First-principles data

| Formula | System | Method | Result |
|---|---|---|---|
| α-Ga<sub>2</sub>O<sub>3</sub> | Mg interstitial defect, q = +2 | HSE06 hybrid DFT | Mg-O bond length (6 nearest O atoms) 2.00 Å; Mg–O stretching force constant for the 6 nearest O neighbors 4.3 eV/Å²; Mg-Ga bond length (2 nearest Ga atoms) 2.37 Å; Mg–Ga stretching force constant for the 2 nearest Ga neighbors 8.9 eV/Å² |
| wurtzite ZnO | Mg interstitial defect, q = +2 | HSE06 hybrid DFT | nearest-neighbor Mg–O distance 1.93 Å; magnesium–oxygen separation for the 2nd to 3rd closest neighbouring oxygen atoms 2.11 Å; d(Mg–O) for the 4th–5th nearest O atoms 2.19 Å; Mg-Zn bond length (2 nearest Zn atoms) 2.52 Å; Mg–Zn distance (3rd nearest Zn atom) 2.55 Å |